DFT results

InBNP (space group P3m1) (-2.4% (0001) biaxial strain) was studied in PBEsol, where its lowest optical phonon at the zone centre (negative if imaginary) equals 126.2 cm⁻¹. Within MACE-MPA-0 (machine-learned potential), YSbO4 (space group I41/amd) is found to have a lowest optical phonon at the zone centre (negative if imaginary) of 67.35 cm⁻¹. Within MACE-MPA-0 (machine-learned potential), Ca2BiNbO6 (space group P4/mmm) is found to have a lowest optical phonon at the zone centre (negative if imaginary) of -232.0 cm⁻¹. Within optB88-vdW, AuBiCl4 (space group C2/m) is found to have a lowest optical phonon at the zone centre (negative if imaginary) of -133.2 cm⁻¹. NaAsSe2 (space group R-3m) was studied in PBEsol, where its lowest optical phonon at the zone centre (negative if imaginary) equals 86.03 cm⁻¹. Within PET-OMAD-S (machine-learned potential), CaF2-type CoSi2 is found to have a lowest optical phonon at the zone centre (negative if imaginary) of 330.1 cm⁻¹. Within PET-OMat-S (machine-learned potential), ordered Ge0.5Sn2.5N4 (space group R-3m) is found to have a lowest optical phonon at the zone centre (negative if imaginary) of 102.3 cm⁻¹. Within rev-vdW-DF2, HfS2 (space group P63/mmc) is found to have a lowest optical phonon at the zone centre (negative if imaginary) of 19.53 cm⁻¹.